Relaxed structures from a DFT study of one N2 molecule on free-standing monolayer 1H-MoS2 with two S vacancies, one in each face and as close as they can be

They can include metastable forms, forms that only their symmetry keeps from distorting, and reference structures, such as a clean host or a free molecule. Many lattices were held, and may come from another functional. Learned potentials proposed many of the starting structures, and made any amorphous part.

A sheet (27 Mo, 2 N and 52 S atoms), relaxed in r2SCAN+rVV10:
81
Lattice="14.2902 8.2505 0 -14.2902 8.2505 0 0 0 17" pbc="T T F"
S -1.539 2.633 5.493
S 1.542 2.633 5.492
S -4.751 2.743 5.492
S -9.559 5.518 5.497
S -6.357 5.502 5.494
S -3.164 5.468 5.493
S 0.001 5.461 5.496
S 3.166 5.468 5.492
S 6.36 5.503 5.493
S -4.762 8.249 5.497
S -1.586 8.241 5.495
S 1.588 8.242 5.495
S 4.764 8.25 5.497
S -11.238 8.267 5.493
S -7.97 8.256 5.492
S 7.972 8.256 5.492
S 11.24 8.267 5.493
S -9.537 10.993 5.491
S -6.343 11.003 5.493
S -3.152 11.023 5.493
S 0.002 11.013 5.493
S 3.154 11.024 5.494
S 6.346 11.004 5.495
S -4.729 13.769 5.495
S -1.51 13.848 5.493
S 1.512 13.849 5.494
Mo -1.42 0.819 7.046
Mo 1.422 0.82 7.046
Mo -3.153 3.622 7.049
Mo 0.002 3.601 7.049
Mo 3.156 3.623 7.048
Mo -6.348 3.665 7.05
Mo -11.17 6.449 7.048
Mo -7.958 6.424 7.049
Mo -4.756 6.405 7.049
Mo -1.583 6.395 7.05
Mo 1.586 6.395 7.049
Mo 4.759 6.405 7.049
Mo 7.96 6.423 7.048
Mo -9.574 9.17 7.048
Mo -6.363 9.166 7.049
Mo -3.168 9.177 7.049
Mo 0.001 9.168 7.05
Mo 3.17 9.177 7.05
Mo 6.365 9.166 7.049
Mo 9.576 9.17 7.049
Mo -7.94 11.915 7.048
Mo -4.746 11.929 7.048
Mo 4.748 11.93 7.05
Mo -1.56 11.956 7.049
Mo -3.119 14.698 7.048
Mo 0 14.859 7.046
Mo 1.562 11.957 7.05
S -1.538 2.63 8.603
S 1.543 2.631 8.602
S -4.75 2.742 8.606
S -9.56 5.519 8.602
S -6.357 5.503 8.605
S -3.164 5.467 8.606
S 0.002 5.46 8.602
S 3.167 5.467 8.605
S 6.36 5.502 8.603
S -4.763 8.249 8.602
S -1.586 8.241 8.605
S 1.589 8.241 8.605
S 4.765 8.249 8.602
S -11.24 8.268 8.602
S -7.971 8.256 8.605
S 7.973 8.256 8.605
S 11.242 8.267 8.602
S -9.537 10.993 8.605
S -6.344 11.004 8.603
S -3.153 11.024 8.605
S 0.001 11.013 8.606
S 3.155 11.024 8.606
S 6.346 11.003 8.605
S -4.728 13.769 8.601
S -1.508 13.85 8.602
S 1.51 13.852 8.603
N 0.043 0.097 10.923
N -0.715 16.059 11.509

A sheet (27 Mo, 2 N and 52 S atoms), relaxed in r2SCAN+rVV10:
81
Lattice="14.2902 8.2505 0 -14.2902 8.2505 0 0 0 17" pbc="T T F"
S -1.545 2.628 5.527
S 1.537 2.629 5.525
S -6.362 5.497 5.529
S -3.169 5.463 5.528
S -0.003 5.456 5.529
S 3.163 5.464 5.526
S 6.355 5.498 5.529
S -4.767 8.244 5.531
S -1.591 8.237 5.529
S 1.584 8.237 5.528
S 4.761 8.245 5.531
S -11.242 8.261 5.526
S -7.974 8.251 5.527
S 7.968 8.251 5.529
S 11.235 8.261 5.528
S -9.541 10.988 5.526
S -6.348 10.998 5.529
S -3.157 11.018 5.528
S -0.003 11.008 5.527
S 3.15 11.019 5.528
S 6.342 10.998 5.529
S 9.535 10.988 5.527
S -4.734 13.764 5.532
S -1.514 13.844 5.528
S 1.507 13.844 5.528
S 4.727 13.764 5.531
Mo -3.158 3.617 7.083
Mo -0.003 3.596 7.081
Mo 3.151 3.618 7.081
Mo -7.962 6.419 7.084
Mo -4.761 6.4 7.084
Mo -1.588 6.39 7.083
Mo 1.581 6.39 7.083
Mo 4.754 6.4 7.084
Mo 7.955 6.418 7.085
Mo -12.873 9.066 7.078
Mo 12.866 9.065 7.081
Mo -9.579 9.165 7.082
Mo -6.367 9.161 7.084
Mo -3.172 9.171 7.084
Mo -0.003 9.163 7.084
Mo 3.166 9.172 7.084
Mo 6.361 9.161 7.085
Mo 9.572 9.164 7.084
Mo -7.945 11.91 7.084
Mo -4.75 11.924 7.084
Mo 4.744 11.925 7.084
Mo 7.938 11.91 7.084
Mo -1.564 11.951 7.083
Mo 1.557 11.951 7.084
Mo -3.123 14.693 7.084
Mo 3.116 14.694 7.082
Mo -0.003 14.854 7.081
S -1.542 2.626 8.637
S 1.537 2.627 8.634
S -6.362 5.497 8.639
S -3.168 5.462 8.64
S -0.003 5.455 8.635
S 3.161 5.462 8.639
S 6.354 5.497 8.639
S -4.767 8.244 8.637
S -1.59 8.236 8.639
S 1.584 8.236 8.639
S 4.76 8.244 8.637
S -11.245 8.263 8.636
S -7.976 8.251 8.64
S 7.969 8.251 8.641
S 11.238 8.262 8.637
S -9.543 10.988 8.64
S -6.349 10.999 8.639
S -3.156 11.019 8.64
S -0.003 11.008 8.641
S 3.15 11.019 8.64
S 6.342 10.999 8.639
S 9.536 10.988 8.641
S -4.733 13.764 8.637
S -1.512 13.844 8.637
S 1.506 13.846 8.638
S 4.726 13.765 8.636
N -0.123 16.42 10.97
N 0.556 0.621 11.475

A sheet (27 Mo, 2 N and 52 S atoms), relaxed in r2SCAN+rVV10:
81
Lattice="14.2902 8.2505 0 -14.2902 8.2505 0 0 0 17" pbc="T T F"
S -1.598 2.734 6.921
S 1.599 2.734 6.922
S -4.774 2.757 6.946
S 4.774 2.756 6.947
S -9.549 5.514 6.949
S -6.362 5.507 6.939
S -3.181 5.5 6.936
S 0 5.475 6.948
S 3.182 5.5 6.936
S 6.362 5.507 6.939
S 9.549 5.514 6.948
S -1.588 8.238 6.939
S 1.588 8.239 6.939
S -11.123 8.268 6.922
S -7.937 8.256 6.936
S -4.763 8.251 6.941
S 4.763 8.251 6.941
S 7.937 8.257 6.936
S 11.123 8.268 6.921
S -6.341 11.007 6.939
S -3.172 10.996 6.936
S 0 10.989 6.946
S 3.172 10.997 6.936
S 6.341 11.007 6.939
S -1.568 13.75 6.921
S 1.568 13.75 6.922
N 0 0 7.742
Mo -1.644 0.949 8.5
Mo 1.645 0.95 8.5
Mo 0 3.627 8.5
Mo -6.365 3.675 8.499
Mo -3.176 3.673 8.499
Mo 3.177 3.674 8.5
Mo 6.365 3.675 8.499
Mo -11.15 6.438 8.5
Mo -7.947 6.428 8.5
Mo -4.768 6.416 8.499
Mo -1.593 6.405 8.499
Mo 1.594 6.405 8.499
Mo 4.768 6.416 8.499
Mo 7.947 6.428 8.499
Mo 11.15 6.438 8.5
Mo -9.521 9.165 8.5
Mo -6.35 9.172 8.499
Mo -3.172 9.164 8.499
Mo 0 9.152 8.499
Mo 3.172 9.164 8.499
Mo 6.35 9.172 8.499
Mo 9.521 9.165 8.499
Mo -4.75 11.919 8.499
Mo -1.593 11.914 8.499
Mo 1.593 11.914 8.499
Mo 4.75 11.919 8.499
Mo 0 14.603 8.5
N 0 0 9.259
S -1.598 2.735 10.078
S 1.599 2.735 10.079
S -4.774 2.757 10.052
S 4.775 2.757 10.052
S -9.549 5.513 10.051
S -6.362 5.507 10.059
S -3.182 5.5 10.062
S 0 5.475 10.051
S 3.182 5.5 10.062
S 6.362 5.507 10.059
S 9.549 5.513 10.051
S -1.588 8.239 10.059
S 1.588 8.239 10.059
S -11.123 8.268 10.079
S -7.936 8.257 10.063
S -4.763 8.251 10.056
S 4.763 8.251 10.056
S 7.937 8.257 10.062
S 11.123 8.268 10.078
S -6.341 11.007 10.059
S -3.172 10.996 10.062
S 0 10.988 10.052
S 3.172 10.996 10.062
S 6.341 11.007 10.059
S -1.569 13.75 10.078
S 1.569 13.75 10.078

A sheet (27 Mo, 2 N and 52 S atoms), relaxed in r2SCAN+rVV10:
81
Lattice="14.2902 8.2505 0 -14.2902 8.2505 0 0 0 17" pbc="T T F"
N -0.698 16.056 5.536
N 0.069 0.171 6.026
S -4.747 2.743 8.349
S 4.756 2.744 8.35
S -3.16 5.468 8.349
S -7.967 8.258 8.349
S 0.004 11.015 8.349
S 3.158 11.026 8.349
S -1.534 2.631 8.353
S 1.546 2.633 8.354
S -9.556 5.521 8.353
S -6.353 5.504 8.35
S 0.005 5.461 8.353
S 3.17 5.469 8.35
S 6.363 5.504 8.352
S -1.582 8.243 8.35
S 1.592 8.243 8.35
S -11.237 8.27 8.353
S -4.758 8.251 8.352
S 4.769 8.251 8.353
S 7.977 8.257 8.351
S 11.245 8.268 8.355
S -6.34 11.006 8.351
S -3.149 11.027 8.35
S 6.35 11.005 8.35
S -4.724 13.771 8.355
S -1.505 13.852 8.355
S 1.513 13.854 8.352
Mo -1.417 0.82 9.911
Mo -3.15 3.623 9.906
Mo 0.005 3.603 9.907
Mo 3.159 3.624 9.907
Mo -6.344 3.666 9.905
Mo -7.954 6.425 9.905
Mo -4.752 6.406 9.905
Mo -1.58 6.396 9.905
Mo 1.589 6.397 9.906
Mo 4.762 6.407 9.907
Mo 7.964 6.425 9.907
Mo -11.166 6.451 9.906
Mo -12.864 9.072 9.909
Mo -9.57 9.172 9.906
Mo -6.359 9.168 9.905
Mo -3.164 9.178 9.905
Mo 0.005 9.17 9.906
Mo 3.174 9.179 9.905
Mo 6.369 9.168 9.906
Mo 9.579 9.171 9.908
Mo -7.936 11.917 9.907
Mo -4.742 11.931 9.907
Mo 4.752 11.932 9.905
Mo -1.556 11.957 9.907
Mo 1.565 11.958 9.905
Mo -3.116 14.7 9.909
Mo 0.004 14.861 9.911
S -1.536 2.635 11.463
S 1.545 2.635 11.463
S -4.748 2.745 11.463
S -9.555 5.52 11.458
S -6.353 5.505 11.46
S -3.161 5.469 11.462
S 0.004 5.463 11.459
S 3.17 5.471 11.463
S 6.363 5.504 11.462
S -1.582 8.243 11.46
S 1.592 8.244 11.46
S -11.234 8.268 11.462
S -7.966 8.258 11.461
S -4.759 8.251 11.458
S 4.768 8.252 11.459
S 7.975 8.258 11.463
S 11.243 8.269 11.464
S -9.533 10.994 11.464
S -6.34 11.005 11.461
S -3.149 11.024 11.463
S 0.005 11.014 11.463
S 3.158 11.026 11.461
S 6.349 11.006 11.46
S -4.726 13.77 11.461
S -1.506 13.849 11.464
S 1.516 13.85 11.462
